First-principles data

When the (110) surface of MnRu5Al4 (space group P4/mmm) (6.3 Å film) is calculated with DFT-LDA, the total magnetic moment per atom is 0.25 μB per atom.